DFT results

Q: What does a learned potential give for hexagonal As4LuNi3Rh3 [No. 187] (pair: Ni Rh)?
A: The cost of the cheapest exchange of two atoms by a learned potential, in cells that it relaxed and DFT didn't is 0.14 eV and the height of the lowest other order in the smallest cells, or in any if it lies clearly below the crystal, by a learned potential, in cells that it relaxed and DFT didn't is 14 meV per atom.

Q: What does a learned potential give for orthorhombic LaNaO6Zr2 [No. 26] (pair: La Na)?
A: The cost of the cheapest exchange of two atoms by a learned potential, in cells that it relaxed and DFT didn't is 0.77 eV and the height of the lowest other order in the smallest cells, or in any if it lies clearly below the crystal, by a learned potential, in cells that it relaxed and DFT didn't is 25 meV per atom.

Q: What does a learned potential give for hexagonal BCoNi3Y [No. 191] (pair: Co Ni)?
A: The cost of the cheapest exchange of two atoms by a learned potential, in cells that it relaxed and DFT didn't is -0.23 eV and the height of the lowest other order in the smallest cells, or in any if it lies clearly below the crystal, by a learned potential, in cells that it relaxed and DFT didn't is -34 meV per atom.

Q: What does a learned potential give for Hf9PdZn3Pb [Amm2] (pair: Pb Zn)?
A: The cost of the cheapest exchange of two atoms by a learned potential, in cells that it relaxed and DFT didn't is -0.05 eV and the height of the lowest other order in the smallest cells, or in any if it lies clearly below the crystal, by a learned potential, in cells that it relaxed and DFT didn't is 15 meV per atom.